Calculated properties

crystal & space group & case & theory & remark & result \\
\hline
monoclinic HfO2 & P21/c & vacancy on the O sublattice paired with an interstitial H atom, O site, CN = 3 (Hf), d_avg = 2.08 Å, M = 1 μB (q = +2), 0 μB (q = +1), metastable at q = +2 & HSE06 hybrid DFT & one charge is never the lowest (negative U); the pair isn't bound at some charges; the host also self-traps holes; such barriers missed their lab check, and real ones can be far lower & classical barrier to hole trapping by the defect in charge state +1, from configuration-coordinate curves 0.15 eV \\
Al(CH3)2 adsorbed on Al-terminated γ-TiAl(110) precovered with 8.8 Cl per nm² & - & 1.37 nm² cell & rev-vdW-DF2 & the surface itself rearranges; the layer rearranges into a lower form than its reference; the search may have missed a lower arrangement of the layer; may include a further rebuilding of the surface; the layer is metastable & net adsorbate charge (Bader partitioning of the electron density) 0.85 e; adsorption-induced work function change -0.10 eV; wavenumber of the stiffest harmonic adsorbate mode 3019 cm⁻¹ \\
α-cristobalite SiO2(101) with OSiMe3 and OH coverages of 2.4 and 2.4 nm⁻² & - & C atom (in a molecule with no bond to the surface; bonded to 3 H and C) of intact adsorbed EtCOOH, adsorbate coverage of 0.61 per nm² & HSE06 ΔSCF on r2SCAN+rVV10 geometries & its lab check passed, but had no case like this; one of several forms of this termination; at best metastable, as a reacted form is lower & C 1s binding energy (referenced to the vacuum level of the adsorbate-free surface, calibrated to one measured line) 290.04 eV \\
clean GaAs(110) slab & - & surface Ga atom (bonded to 3 As, and to F of the adsorbate; 0.3 Å below the adsorbate-free surface's top heavy atom) beside the adsorbed product of the step WF6 → WF5* + F*, adsorbate coverage of 0.74 per nm² & r2SCAN ΔSCF on r2SCAN+rVV10 geometries & its lab check passed, but had no case like this; the product may have lower forms & Ga 2p3/2 XPS shift due to initial-state effects, measured from the substrate's own peak -0.55 eV \\
NH2/NH-terminated β-Si3N4(0001) with 6.0 NH2 nm⁻² and 6.0 NH nm⁻² & - & Cl atom (in a molecule with no bond to the surface; bonded to Cl; accepting an H bond from N) of intact adsorbed Cl2, adsorbate coverage of 0.67 per nm² & r2SCAN ΔSCF on r2SCAN+rVV10 geometries & not checked against measurements; less sure, as electrons probably drifted into a level that the hole pulls down; a charge-transfer final state, so the main line may lie higher & BE(Cl 2p3/2) − BE(Cl 2p3/2, Cl bonded to Cl in Cl2 gas) -4.33 eV; Cl 2p3/2 binding-energy shift due to final-state effects (relative to Cl bonded to Cl in Cl2 gas) -2.59 eV \\
alpha-Al2O3 & R-3c & Y on Al's site next to a vacancy of O, net spin 0 μB at charge +2 and 1 μB at charge +1, in a metastable form at charge +1 & r2SCAN + one-dimensional multiphonon theory with HSE06 coupling & such values missed their lab check badly, and real capture can be far faster & σp (direct multiphonon, 300 K, q = +1) 5.1e-23 cm² \\
SiC & F-43m & Mg_Si at the C core of the 90° Shockley partial dislocation, Burgers vector 1/6⟨112⟩, line along ⟨110⟩, glide plane (111), core structure: glide set, with the double-period reconstruction, one defect per 12.3 Å of line & HSE06 on r2SCAN geometries & not checked against measurements & stable q (core site, EF − EV = Eg/2) 0.00 e; lowest-formation-energy charge state in the bulk crystal, EF at midgap -1 e; core-site defect level (0/-1) above bulk Ev 1.26 eV; core-site defect level (-1/-2) above bulk Ev 1.79 eV; (+1/0) transition level above the bulk valence band maximum for the defect in bulk material 0.48 eV; (0/-1) transition level above the bulk valence band maximum for the defect in bulk material 0.80 eV \\
gaseous AlHMe2 & - & name: hydridodimethylaluminium (DMAH) & binary-encounter-Bethe (BEB) theory on G0W0 levels//ωB97X-D3(BJ) & not checked against measurements & electron-impact ionisation rate coefficient for Maxwellian electrons at kT = 2 eV 2.5e-16 m³/s; electron-impact ionisation rate coefficient for Maxwellian electrons at kT = 3 eV 2.2e-15 m³/s; electron-impact ionisation rate coefficient for Maxwellian electrons at kT = 5 eV 1.5e-14 m³/s; electron-impact ionisation rate coefficient for Maxwellian electrons at kT = 10 eV 7.7e-14 m³/s \\
alpha-WB & I41/amd & - & RPBE & not checked against measurements & squared Drude plasma frequency (ħω_p)² along a 36.2 eV²; (ħω_p,c)² 22.3 eV² \\
RhAl & Pm-3m & tensile loading in the [111] direction, uniaxial stress state & r2SCAN meta-GGA & - & ε_trans (⊥ load, ⊥ [1-10]) at ε_axial = +15% -3.6 % \\
amorphous In-Ga-Zn oxide (In:Ga:Zn = 1:4:1) & - & O atom (bonded to 1 In and 2 Ga; 2.92 Å from the defect) at an O vacancy holding one H (charge -1; as H on metal; the missing O was bonded to 1 In, 1 Ga and 1 Zn; nearest metals Ga at 1.7 Å, In at 2.0 Å, Zn at 2.2 Å, Ga at 3.2 Å and Ga at 3.7 Å) & LAK on r2SCAN geometries & such values missed their lab check; a learned potential made the glass; metals trap two of the electrons, and in HSE06 such forms are almost never as stable as charge +1 & ¹⁷O NMR quadrupolar coupling parameter C_Q 4.74 MHz \\
1T-HfS2 & P-3m1 & Bi substitutional on S & DD-RSH-CAM & spin-orbit coupling matters here, and is left out; this method missed its lab check & ε(3+/4+) − Ev 0.61 eV; Ec − ε(3+/4+) 1.46 eV; ε(+/3+) − Ev 1.08 eV; Ec − ε(+/3+) 0.98 eV \\
amorphous In-Ga-Zn oxide (In:Ga:Zn = 2:3:1) & - & In atom (bonded to 5 O at 2.06 to 2.19 Å), defect-free, quenched sample 3 & LAK on r2SCAN geometries & such values missed their lab check, which had only other elements; a learned potential made the glass & C_Q (e²qQ/h) of ¹¹⁵In -195 MHz \\
ZrSi2 & Cmcm & vacancy-mediated Sn diffusion, Si-site substitution with a V_Si partner, c < a < b setting & r2SCAN meta-GGA & this method missed its lab check & diffusion activation energy at constant vacancy concentration 1.04 eV \\
bare Si(111) 2×2 surface with Si adatoms & - & reaction Si3H8(g) → Si2H5* + SiH3* (dissociative adsorption; Si2H5 goes to the Si adatom and SiH3 to the Si rest atom) at an adatom and the nearest rest atom (bare Si and bare Si), in-plane supercell area of 1.54 nm² & transition-state theory on HSE06-D3(BJ)//r2SCAN+rVV10 & r2SCAN+rVV10 missed its lab check on barriers & log10(k/s⁻¹) from the adsorbed state at 800 °C 9.6; log10(k/s⁻¹) from the adsorbed state at 1000 °C 9.9 \\
wurtzite-phase AlN (0001) layer between two grounded Ru (0001) contacts & - & 8 cation planes thick, hcp Ru strained to fit the film, abrupt single-domain model, with 2/3 N added for each outermost cation at its top interface, polarized toward the top interface, at the interface that the polarization points toward & r2SCAN+rVV10 & not checked against measurements & interfacial separation (outermost film cations to first electrode plane) 2.94 Å; intralayer buckling of the electrode's 1st layer 0.16 Å; Bader charge summed over the near half of the electrode, per interface area 3.48 e/nm²; Bader atomic charge averaged over the film's outermost N atoms -1.92 e; signed distance from the film's outermost cation plane to its outermost nitrogen atom (outward positive) 1.76 Å \\
α-Ga2O3 (R-3c) doped with Al on 6.25% of the Ga sites (2.6×10²¹ cm⁻³) & - & periodically repeated neutral dopants, lattice constants fixed at the undoped r2SCAN values, no SOC & HSE06 on r2SCAN geometries & this method missed its lab check & calculated Δ(EC − EV) on doping for the host-like band edges 0.059 eV \\
clean anatase-TiO2(101) slab & - & surface O atom (bonded to 3 Ti, and to Mo of the adsorbate; 0.1 Å below the adsorbate-free surface's top heavy atom) beside intact adsorbed MoF6, adsorbate coverage of 0.86 per nm² & PBEsol ΔSCF on r2SCAN+rVV10 geometries & its lab check passed, but had no case like this; at best metastable, as a reacted form is lower & O 1s binding energy (referenced to the vacuum level of the adsorbate-free surface, calibrated to one measured line) 536.50 eV; O 1s chemical shift referenced to the substrate's own O 1s line 0.83 eV \\
Ga vacancy near the pseudomorphic Al0.5Ga0.5N/GaN(0001) interface & - & 6.2 Å deep in GaN from interface 1, the Ga-polar (0001) face of GaN in contact with Al0.5Ga0.5N, 4-fold N coordinated & HSE06 hybrid DFT & one site in one model; this method missed its lab check & isotropic part of the 14N hyperfine tensor at the atom with the largest spin, charge state -2 38.4 MHz \\
bixbyite In2O3 & Ia-3 & Tc on In's site, on the In site with 6 O neighbours at a mean 2.19 Å, net spin 2 μB at charge +2 and 3 μB at charge +1, in a metastable form at charge +1 & r2SCAN meta-GGA & the host also self-traps holes; such barriers missed their lab check, and real ones can be far lower & classical barrier to hole trapping by the defect in charge state +1, from configuration-coordinate curves 0.02 eV \\
hexagonal GaN & - & Pb substitutional on Ga, charge 0, spin 1/2, about C3v symmetry, nucleus: Ga with 4 N at 1.92 to 1.96 Å, 3.96 Å from the atom with the most spin, mean of 6 alike & HSE06 hybrid DFT & the sign means little, as η is near 1 & ⁶⁹Ga nuclear quadrupole coupling eQV_zz/h -5.94 MHz; asymmetry parameter of the electric-field-gradient (EFG) tensor 0.93 \\
bare monoclinic WO3(001) & - & etch step Cl2(g) → Cl (on 1 O) + Cl (on 1 W) (Cl2 breaking its Cl-Cl bond), 1.08 nm² cell & transition-state theory on r2SCAN+rVV10 & not checked against measurements & log10 of the rate per vacant site in s⁻¹ for barrier crossing from the gas phase, 1 Torr and 25 °C -13.0; log10 of the rate per vacant site in s⁻¹ for barrier crossing from the gas phase, 1 Torr and 250 °C -6.8; log10 of the rate per vacant site in s⁻¹ for barrier crossing from the gas phase, 1 Torr and 600 °C -3.3; log10(k/s⁻¹) from the adsorbed state at 25 °C -11.1; log10(k/s⁻¹) from the adsorbed state at 250 °C -1.4; log10(k/s⁻¹) from the adsorbed state at 600 °C 3.7 \\
OOH adsorbed on Rh(111) precovered with 6.0 Cl per nm² & - & 1.01 nm² cell & r2SCAN+rVV10//rev-vdW-DF2 & the same calculation in rev-vdW-DF2 missed its lab check on clean surfaces; an adsorbed state may be short-lived; the slab's lower magnetic state isn't used & formation energy with H2O(g) and H2(g) as reference states 3.62 eV \\
monoclinic P21/c Hf0.75Zr0.25O2 with 6.25% cation-site Ba doping and 3.12% of O sites vacant for charge compensation & - & fully relaxed Hf23Zr7Ba2O62 supercell, one special quasi-random structure & r2SCAN+rVV10 & - & average clamped static dielectric constant 18.3; smallest principal static relative permittivity, strain-clamped 15.3; intermediate principal static dielectric constant at constant strain 19.7; largest principal static dielectric constant at fixed strain 19.9 \\